compound, symmetry, system, method, remark, result
Zn₂SnSe₃S, "Cm, monoclinic", -, HSE06, -, computed VBM–CBM gap 1.6 eV
Ag₂CuTaTe₄, "P-42m, tetragonal", -, PBEsol, -, ΔHf -0.2 eV atom⁻¹
TiSnS₄, "P-3m1, trigonal", "Al_Ti, 25% Al doping", HSE06+D3(BJ), doubtful: the cell isn't fully relaxed, computed occupied-unoccupied gap 0.000 eV
Ti2Si3, Fmmm, "V substituting for Ti (11-fold site), 1 in 12", LDA, doubtful: it includes the strain energy of another functional's geometry, substitutional energy 1.2 eV
TeAsI, "P2₁/m, monoclinic", "V_As (q = 0), periodic cell with 24 atoms", DSH, -, computed maximum gap around the Fermi energy 1.189 eV; computed occupied-unoccupied gap 0.000 eV
SnGeSTe, "Pm, monoclinic", "2D slab, 1L", SCAN+rVV10, doubtful: it includes the strain energy of another functional's geometry, ΔHf -0.1 eV atom⁻¹
Mn5Si3-type Y₅Si₃, -, "Cd_Si, site fraction 1/18", r2SCAN+SOC, -, substitutional energy 1.8 eV
KReBr₆, "R-3, rhombohedral", "Mn_Re, site fraction 1/4", PBEsol, doubtful, total spin moment per cell 8.002 μ_B; maximum local spin moment 2.947 μ_B